{"formula": "hexagonal Bi2Nb3S6", "sg": "P6_3/mcm", "xc": "r2SCAN", "heat of formation [eV/atom]": -1.06}
{"formula": "IrSiPo", "sg": "P21/c", "xc": "r2SCANh", "heat of formation [eV/atom]": -0.46}
{"formula": "tetragonal PtThTe", "sg": "P4/nmm", "xc": "r2SCAN+rVV10", "heat of formation [eV/atom]": -1.32}
{"formula": "rhombohedral Ni5CuZnGa2As", "sg": "R3m", "xc": "r2SCAN+rVV10", "heat of formation [eV/atom]": -0.24}
{"formula": "monoclinic CuScGaO4", "sg": "P2/m", "xc": "r2SCAN", "heat of formation [eV/atom]": -2.29}
{"formula": "Sc5GeTa18S36", "sg": "P312", "xc": "r2SCAN+rVV10", "heat of formation [eV/atom]": -1.49}
{"formula": "monoclinic Sr3B8O13F4", "sg": "Cm", "xc": "r2SCAN", "heat of formation [eV/atom]": -3.03}
{"formula": "orthorhombic Sr5GeTe3", "sg": "Cmcm", "xc": "r2SCAN+rVV10", "heat of formation [eV/atom]": -1.48}
{"formula": "rhombohedral LaY(BO3)2", "sg": "R-3", "xc": "r2SCAN", "heat of formation [eV/atom]": -3.32}
{"formula": "rhombohedral LiLuO2", "sg": "R-3m", "xc": "r2SCAN", "heat of formation [eV/atom]": -3.11}
{"formula": "tetragonal sulfuric anhydride (SO3)", "sg": "I-42d", "experiment": "SO3 (α): formation enthalpy = -454.5 kJ/mol (298 K)", "xc": "r2SCAN", "heat of formation [eV/atom]": -1.11}
{"formula": "orthorhombic La3Sb2N", "sg": "Pnma", "xc": "r2SCAN+rVV10", "heat of formation [eV/atom]": -1.54}
{"formula": "orthorhombic TaFeGe", "sg": "Pnma", "xc": "r2SCAN", "heat of formation [eV/atom]": -0.28}
{"formula": "CaUZr22O24N16", "sg": "Pmm2", "xc": "r2SCANh", "heat of formation [eV/atom]": -2.92}
{"formula": "triclinic LiMg7V15PO32", "sg": "P1", "xc": "r2SCAN+U", "heat of formation [eV/atom]": -2.64}
{"formula": "rock-salt AgCl", "sg": "Fm-3m", "experiment": "formation enthalpy = -127 kJ/mol (cubic, 293 K)", "xc": "r2SCAN", "heat of formation [eV/atom]": -0.64}